DFT results

KTiOSe [Pmm2], +1.5% biaxial strain in the (100) plane, other dimensions held by DFT (PBEsol) -> magnetization M 0.2 μ_B/atom
tetragonal TiMo [#123] by revTPSS -> magnetization M 0.1 μ_B/atom
orthorhombic KNaNiF4 [#42], -1.5% biaxial (001) strain at constant perpendicular cell length by r2SCAN meta-GGA -> magnetization M 0.0 μ_B/atom
RuMnAl2 [P4/mmm] by DFT-LDA (remark: doubtful) -> magnetization M 0.6 μ_B/atom